According to rev-vdW-DF2, fluorine adatom on the (110) surface of molybdenum has a shortest bond from adsorbate F to surface Mo of 2.14 Å.